Simulation summary

1. pristine W(110), reaction [C2H3O2]* + Mo(PhEt)2 → [C2H3O2]Mo(PhEt)* + PhEt (Mo(PhEt)2 = bis(ethylbenzene)molybdenum) at a full inhibitor layer of acetic acid (bound by AcOH → C2H3O2* + ½ H2; 7.4 per nm²), less one molecule per cell,, 1.48 nm² surface unit cell, gas-phase pressure of 10 Pa: transition-state theory on rev-vdW-DF2//r²SCAN+rVV10 (remark: not checked against measurements; from a constrained structure, not a true saddle; the top may be a constrained point on the way into the layer; the true top may be higher; with estimated vibrations) lg(k/s⁻¹) for the reaction starting from the adsorbed state, 250 °C -19.5
2. clean TiN(100), reaction MoO2Cl2 → MoO2Cl* + Cl* at a full inhibitor layer of 3-hexyne (bound by hexyne → C6H9* + ½ H2; 2.8 per nm²), less one molecule per cell,, 1.78 nm² surface unit cell, gas-phase pressure of 10 Pa: transition-state theory on r²SCAN+rVV10 (remark: not checked against measurements; with estimated vibrations) log10(k<sub>rev</sub>/s⁻¹) at 400 °C 12.0
3. elementary step C<sub>2</sub>H<sub>5</sub>* → C<sub>2</sub>H<sub>4</sub>* + H* on the Al-terminated (001) surface of θ-phase CuAl<sub>2</sub> at a preadsorbed N coverage of 10.9 nm⁻², in-plane cell area 1.46 nm²: harmonic transition-state theory on RPBE//rev-vdW-DF2 (remark: the surface itself rearranges; may include a further rebuilding of the surface) base-10 logarithm of the forward reaction rate constant in s⁻¹ at 200 °C -3.9, base-10 logarithm of the forward reaction rate constant in s⁻¹ at 300 °C -1.0, base-10 logarithm of the forward reaction rate constant in s⁻¹ at 400 °C 1.0, common logarithm of the rate constant of the back reaction in s⁻¹ per site, at 300 °C and unit coverages 11.0
4. O-site N in amorphous Ga-Zn mixed oxide ([Ga]:[Zn] = 1:5), O site with d(O–Ga) = 1.80 Å and d(O–Zn) = 1.89, 1.98 Å in the defect-free cell, ε<sub>F</sub> at CBM, μ = ½E(N<sub>2</sub>) and ½E(O<sub>2</sub>): DD-PBE0 (remark: a learned potential made the glass; not checked against measurements, and a related check on crystals missed; a single hole may be bound too weakly; one site in one model) E<sub>f</sub> (q = 0) 4.49 eV
5. HfO<sub>2</sub>, polar orthorhombic phase (Pca21), (011)-oriented film at -3% biaxial strain, lowest unconstrained polarization-switching path found for 32 formula units: HSE06 on r²SCAN+rVV10 geometries theoretical band-gap energy (at the transition state) 6.1 eV
6. loss of one H atom from adsorbed CH<sub>2</sub> to the surface, forming CH* and H*, on Si-terminated NbSi<sub>2</sub>(10-12): optB88-vdW//rev-vdW-DF2 (remark: the same calculation in rev-vdW-DF2 missed its lab check) transition-state energy relative to the adsorbed reactant 0.58 eV
7. an intermediate of the gas-phase ligand exchange MoI4 + BH3 → MoHI3 + BH2I, triplet, with both the old and the new bonds: ωB97M-V//ωB97X-D3(BJ) (ωB97X-V for some structures) (remark: not checked against measurements) enthalpy change from the free reactants at 298 K -78.8 kJ mol⁻¹
8. SO2 adsorbed on bare Ir(111), coverage 0.98 per nm², intact: r²SCAN+rVV10 length of the shortest adsorbate-to-surface S-Ir bond 2.27 Å, length of the shortest adsorbate-to-surface O-Ir bond 2.14 Å, largest Δd(S-O) on adsorption 0.098 Å
9. H-covered GaN(0001)-2×2 with N adatoms, neutral Zn atom on Ga's site, 1.05 nm² cell: r²SCAN+rVV10 (remark: the polar slab has an unscreened field) Bader charge of the Zn atom (in the top atomic layer (a covered site)) 1.06 e, Bader charge of the Zn atom (in the third atomic layer) 1.11 e, Bader charge of the Zn atom (in the fifth atomic layer) 1.13 e
10. Ba-substituted m-phase HfO<sub>2</sub> (P21/c) with a Ba cation fraction of 3.12% and a compensating O-vacancy fraction of 1.56%, on a (001) polar-phase template at -1% epitaxial strain, in its own energetically favored orientation, one Hf<sub>31</sub>BaO<sub>63</sub> quasirandom configuration: DFT-PBEsol (remark: not checked against measurements) energy relative to the polar orthorhombic Pca2_1 film -35.9 meV per formula unit
11. reaction Rh(acac)(cod)* → Rh(CH3C(O)CHC(CH2)O)(cod)* + H* on Rh(111) precovered with 0.6 acac per nm², 1.57 nm² cell, acac: acetylacetonate, cod: 1,5-cyclooctadiene: harmonic transition-state theory on optB88-vdW//rev-vdW-DF2 (remark: the same calculation in rev-vdW-DF2 missed its lab check on clean surfaces' barriers; any barrier to entering the layer is left out; may be too fast, as any rise to the separated fragments isn't counted) log10 of the probability of reaction per impinging gas molecule at 300 °C, provided the layer does not block it 0.0
12. RuF* on O-precovered Ru(0001), 3.9 O nm⁻², in-plane cell area 1.02 nm²: rev-vdW-DF2 shortest bond from adsorbate Ru to surface Ru 2.39 Å, length of the Ru–F bond in the adsorbed state 1.87 Å
13. an isolated pair of neutral Ti and Ni atoms, lowest electronic state found, spin-unrestricted: scalar-relativistic r²SCAN expectation value of the total spin-squared operator S² at r = 1.8 Å 2.03
14. hydrogenated amorphous silicon, with 10% H (modelled as H12Si108), one triplet O2 molecule: transition-state theory on rev-vdW-DF2 on r²SCAN+rVV10 geometries (remark: not checked against measurements; a learned potential made the glass; the search can miss sites where the gas takes an electron or reacts; for the intact gas, which may also react with the glass; may be too low, as a cell with no path isn't counted; uncertain by an order of magnitude or more; a real film may be far more permeable; in some cells the gas reacts beyond the saddle, or another electronic state may be lower) log10 of the permeability in mol/(m s Pa) (dilute gas, 25 °C, median from one cell) -33.9, log10 of the permeability in mol/(m s Pa) (dilute gas, 200 °C, median from one cell) -27.0, log10 of the permeability in mol/(m s Pa) (dilute gas, 400 °C, median from one cell) -23.4
15. Ru segregated to the coincidence interface between Mo(001) and TiN(001), on the highest-compression Mo site, 1 solute per 0.79 nm², 8:9 surface-cell ratio, 45° in-plane rotation, TiN under -0.7% and -0.7% strain: DFT (r2SCAN) (remark: not checked against measurements; an idealized interface, with no sites tried inside the TiN) ΔE<sub>seg</sub> (bulk Mo substitutional reference, negative = exothermic segregation) -0.82 eV
16. product complex (PC) for the ligand exchange Al(CH<sub>3</sub>)<sub>2</sub>Cl(g) + Si<sub>2</sub>H<sub>6</sub>(g) → AlH(CH<sub>3</sub>)Cl(g) + CH<sub>3</sub>SiH<sub>2</sub>SiH<sub>3</sub>(g), in the singlet electronic state: ωB97X-D3(BJ) Si–C separation for the bond created by the reaction 1.86 Å, Si-C Mayer bond order (bond formed by the reaction) 1.15
17. gaseous WF: ωB97M-V//PBE0-D3(BJ) ground-state spin multiplicity 6
18. gaseous GaCl(NH2)2, name: diamidochlorogallium: ωB97M-V//ωB97X-D3(BJ) energy change of the cation on relaxation from the neutral geometry -0.37 eV
19. Cu3Al (Pmmn), antisite disorder, long-range order parameter 0.00, where 1 is ordered and 0 random: DFT-PBEsol typical spacing from one aluminum atom to the closest other aluminum atom 2.66 Å, typical separation of Al from its nearest Cu neighbour 2.49 Å, typical spacing from one copper atom to the closest other copper atom 2.53 Å
20. dissociative electron attachment to gas-phase TaHCl<sub>4</sub> yielding Cl⁻ and TaHCl<sub>3</sub>: CCSD(T)//ωB97X-D3(BJ) (remark: not checked against measurements) 0 K thermochemical threshold energy 0.43 eV
21. glassy InGaZnO<sub>4</sub>, O atom (bonded to 2 In, 1 Ga and 1 Zn; to 1 In, 1 Ga and 1 Zn without the defect; 2.78 Å from the defect) at an O vacancy holding two H (charge 0; as two H on metals; the missing O was bonded to 3 In and 1 Zn; nearest metals In at 2.1 Å, In at 2.3 Å, Zn at 2.3 Å, In at 2.4 Å and Zn at 2.9 Å): LAK on r²SCAN geometries (remark: such values missed their lab check; a learned potential made the glass; includes a lasting rearrangement of the glass) electric quadrupole coupling constant C_Q of the O-17 nucleus -1.86 MHz
22. Hf<sub>2</sub>Si<sub>2</sub>O<sub>5</sub>N<sub>2</sub> with an amorphous structure, reaction Si-O + HF → Si-F + H-O of one molecule with one Si-O bond, at one 1.59 Å bond picked as typical, with the attacked Si bonded to 2 O and 2 N, and the leaving O to 1 Si and 1 Hf at an angle of 171° to the bond: r²SCAN+rVV10 (remark: a learned potential made the glass; other bonds change too) ΔZPE of the pre-reaction complex (vs. free molecule + bare glass) 0.07 eV
23. dissociative electron attachment to gas-phase MoOClBr yielding Br⁻ and MoOCl: B2GP-PLYP-D3(BJ)//ωB97X-D3(BJ) (remark: not checked against measurements) 0 K thermochemical threshold energy 0.65 eV
24. gas-phase dissociative ionization e⁻ + GaMe2(StBu) → GaMe(StBu)⁺ + CH3 + 2 e⁻: r²SCAN-D4//ωB97X-D3(BJ) (remark: not checked against measurements) 0 K thermochemical threshold energy 9.01 eV
25. germanium (100) surface, 2×1 dimer reconstruction, with one hydrogen atom on each dimer atom, inhibitor layer of (dimethylamino)trimethylsilane (bound by SiMe3(NMe2) + H* → SiC3H9* + C2H7N), A = 1.28 nm² per cell: HSE06-D3(BJ)//r²SCAN+rVV10 (remark: r2SCAN+rVV10 missed its lab check on layers' densities and losses; the full layer is unfavourable at 200 °C and 100 Pa; this layer may not form) incremental reaction energy per molecule from 2.3 to 3.1 molecules per nm² 0.17 eV, incremental reaction energy per molecule from 3.1 to 3.9 molecules per nm² 2.33 eV
26. H<sub>2</sub>S on clean α-Al<sub>2</sub>O<sub>3</sub>(0001), coverage 0.73 × 10¹⁴ cm⁻², molecular state: rev-vdW-DF2//r²SCAN+rVV10 (remark: not checked against measurements; at best metastable, as a reacted form is lower in r2SCAN+rVV10) E<sub>slab</sub>+ads − E<sub>slab</sub> − E<sub>ads</sub>,free -0.93 eV
27. amorphous SiO2 with 4.1 OH per nm², reaction O-H* + RuO4 → O-RuO3(OH)* at a full inhibitor layer of 1,2,4-triazole (bound by triazole + OH* → C2H2N3* + H2O; 3.4 per nm²), less one molecule per cell,, 1.45 nm² cell: HSE06-D3(BJ)//r²SCAN+rVV10 (remark: not checked against measurements; its electronic state is in doubt; one patch of a glass that a learned potential made; the slab has a lower form) ΔE<sub>rxn</sub> (separated reactants → adsorbed products) 0.85 eV
28. tetragonal vanadium trialuminide (Al3V) (I4/mmm), chlorine substituting for aluminum, 2b sublattice of Al, Strukturbericht D0_22: DFT (r2SCAN) (remark: not checked against measurements; it's magnetic in only some functionals) formation energy relative to the most stable Cl site in the extreme Al-rich limit, where a native defect has zero formation energy 2.35 eV, formation energy relative to the most stable Cl site in the extreme V-rich limit, where a native defect has zero formation energy 0.00 eV, formation energy relative to the most stable Cl site, at the midpoint of the chemical potential range 0.75 eV
29. amorphous Ga-Zn-O with Ga:Zn = 1:1, O atom (bonded to 2 Ga and 1 Zn; 2.40 Å from the defect) at interstitial H (charge -1; as H on metal; nearest metals Zn at 1.6 Å, Zn at 1.9 Å, Ga at 2.2 Å, Ga at 3.0 Å and Ga at 3.1 Å): LAK on r²SCAN geometries (remark: such values missed their lab check; a learned potential made the glass; usually not the lowest form at this charge) electric quadrupole coupling constant C_Q of the O-17 nucleus 4.13 MHz
30. gas-phase ion-pair formation e⁻ + BCl2(NHMe) → BCl2⁻ + NHMe⁺ (rearranged) + e⁻: PBE0-D3(BJ)//ωB97X-D3(BJ) (remark: not checked against measurements) 0 K thermochemical threshold energy 10.38 eV
31. ruthenium atom replacing tungsten next to a missing sulfur atom in a free-standing 2H-WS<sub>2</sub> monolayer: hybrid DFT (HSE06) (remark: not checked against measurements) pairing energy (neutral defects, positive if bound) 1.69 eV
32. electron-impact cracking of BHI<sub>2</sub> gas to BHI⁺ + I + 2e⁻: ωB97M-V//ωB97X-D3(BJ) (remark: not checked against measurements) 0 K thermochemical threshold energy 10.73 eV